C32H40Cl4N2Pd (P-1) / r2SCAN+rVV10 / calculated band gap 2.23 eV
Rh2CrGe (I4/mmm) / DFT-HSE06 / calculated band gap 0.00 eV
RbPu(AsO4)2 (C2/m) / r2SCAN+U / calculated band gap 1.48 eV
Sr2Ca2Cu3GaO9 (Ima2) / DFT-HSE06 / calculated band gap 0.00 eV
CsNiOs2O8 (P-1) / DFT-HSE06 / calculated band gap 0.00 eV
K3YU2S6 (C2/m) / r2SCAN+rVV10 / calculated band gap 0.00 eV
Bi2SbAs3 (Pmmn) / r2SCAN+rVV10 / calculated band gap 0.00 eV
Cs3Ca2Br7 (I4/mmm) / r2SCAN+rVV10 / calculated band gap 5.03 eV
Ca2CeCl8 (C2/m) / DFT-HSE06 / calculated band gap 2.25 eV
YbS2 (P-1) / DFT-HSE06 / calculated band gap 0.00 eV
Rb2Li3GaS4 (Ibam) / DFT-HSE06 / calculated band gap 4.25 eV
Zr6PdTe2 (P-62m) / DFT-r2SCAN / calculated band gap 0.00 eV
NiCr(PO4)2 (P1) / r2SCAN+U / calculated band gap 0.23 eV
Cs2Pd2UTe4 (C2/m) / DFT-HSE06 / calculated band gap 0.00 eV
Li4I2BrCl (Pmn21) / DFT-HSE06 / calculated band gap 5.43 eV
RaYCuSe3 (Cmcm) / DFT-HSE06 / calculated band gap 1.84 eV
NaCd4SbP2 (R-3m) / r2SCAN+rVV10 / calculated band gap 0.05 eV
BaGa2As (Cm) / r2SCAN+rVV10 / calculated band gap 0.00 eV
Ti4V3Fe5 (Amm2) / DFT-r2SCAN / calculated band gap 0.00 eV
BaPdSn (P21/c) / DFT-HSE06 / calculated band gap 0.00 eV
BaFeAm2S5 (I4/mcm) / DFT-HSE06 / calculated band gap 0.00 eV
Na3TcN3 (P21/c) / DFT-HSE06 / calculated band gap 2.35 eV
manganous carbonate (P2/c) / GW (G₀W₀@r2SCAN) / calculated band gap 6.29 eV
Cs3TeO3F3 (R3) / DFT-HSE06 / calculated band gap 4.78 eV
ErTiSi (P4/nmm) / DFT-r2SCAN (remark: 4f levels left out) / calculated band gap 0.00 eV
Y4SnCBi (Cmcm) / DFT-r2SCAN / calculated band gap 0.00 eV
Ag6AmF12 (P-1) / DFT-r2SCAN / calculated band gap 0.38 eV
SrIr2GaSi (P4/nmm) / DFT-r2SCAN / calculated band gap 0.00 eV
ZrInAl2 (I-4m2) / DFT-r2SCAN / calculated band gap 0.00 eV
InTaS2 (P63/mmc) / DFT-HSE06 / calculated band gap 0.00 eV
SmPtGa (Pnma) / DFT-r2SCAN (remark: 4f levels left out) / calculated band gap 0.00 eV
manganese tetrathiomolybdate (P-6m2) / DFT-HSE06 / calculated band gap 0.89 eV